First-principles data

Calculations on a (221)-oriented surface of titanium indium carbide (Ti3InC4) in Pm-3m with r2SCAN yield a surface energy per unit area of 0.98 J/m^2.